{"compound": "SiH₃Br", "space_group": "Cmc2₁", "system": "pressurized to 1 GPa", "method": "GW (G0W0@PBE)", "theoretical band gap [eV]": 7.21}
{"compound": "ZnLuCa", "space_group": "I4mm", "method": "hybrid DFT (HSE06)", "remark": "without LO-TO splitting", "highest zone-center phonon [cm-1]": 165}
{"compound": "Al₂Pt₄ScY", "space_group": "P6̄m2", "method": "SCAN", "density of states within about 0.2 eV of the Fermi level [states/eV per atom]": 0.524}
{"compound": "ZnNiRhSc", "space_group": "F4̄3m", "method": "hybrid DFT (HSE06)", "theoretical band gap [eV]": 0.00}
{"compound": "Sc₆O", "space_group": "P3̄1m", "system": "pressurized to 2 GPa", "method": "hybrid DFT (HSE06)", "density of states within about 0.2 eV of the Fermi level [states/eV per atom]": 1.053}
{"compound": "TiZr₃Se₂Te₆", "space_group": "P2/m", "system": "+1% (001) biaxial strain", "method": "DFT (r2SCAN)", "density of states within about 0.4 eV of the Fermi level [states/eV per atom]": 0.298}
{"compound": "BiScSr₂O₆", "space_group": "R3̄", "method": "r²SCAN+D3(BJ)-ATM", "lowest optical phonon at the zone centre (negative if imaginary) [cm⁻¹]": -34.37, "mean electronic relative permittivity": 4.376, "long-wavelength refractive index (mean over directions)": 2.092, "birefringence (extraordinary less ordinary index)": -0.025}
{"compound": "BiTi₂SbAs₂", "space_group": "Cm", "method": "DFT (r2SCAN)", "density [g/cm³]": 7.998, "mean distance to the nearest neighbour [Å]": 2.745, "mean distance from Sb to its 5 nearest neighbours [Å]": 2.840, "mean distance from As to its 5 nearest neighbours [Å]": 2.793}